DFT results

r2SCAN gives cubic Er3InN(210) in Pm-3m a surface energy of 1.57 J/m2.

the bands' velocities (r²SCAN, with PBEsol's spin-orbit correction) predicts that tetragonal Sr5Ni2Bi in I4/mcm has a plasma energy in r2SCAN of 1.65 eV.

HSE06 gives Cu4ZrSe4 in I-42m a volume of 21.4 Å³/atom.

r2SCAN predicts that monoclinic BiZrO4 in P2/c has a net magnetic moment of 0.00 μB/atom.